First-principles data

| crystal | space group | functional | result |
|---|---|---|---|
| NaV3O14S2 | R32 | r²SCAN | heat of formation -2.00 eV atom⁻¹ |
| C13H13Cl3N2OPt | P-1 | r²SCAN+rVV10 | occupation n_2p per C atom 2.7; centre of gravity of the occupied C 2p states with respect to the top of the valence band -4.98 eV; occupation n_2p per O atom 4.6; centre of gravity of the occupied O 2p states with respect to the top of the valence band -3.06 eV; occupation n_3p per Cl atom 5.4; centre of gravity of the occupied Cl 3p states with respect to the top of the valence band -1.85 eV |
| CsSi3As3 | Pbam | r²SCAN + spin-orbit coupling | VB spin splitting 0.00 meV; VB spin-splitting coefficient α 0.00 eV Å; energy separation of the spin-split conduction bands 0.00 meV; spin-splitting coefficient α for conduction electrons 0.00 eV Å |
| Mo2WTa2Si3 | Ibam | r²SCAN | unscreened plasma frequency 2.81 eV; √⟨v_F²⟩ 3.30 ×10⁵ m/s; product of resistivity and mean free path 21.7 ×10⁻¹⁶ Ω m²; ω_p,min 2.33 eV; largest principal value of ω_p 3.23 eV; resistivity–mean free path product along the best axis 16.4 ×10⁻¹⁶ Ω m² |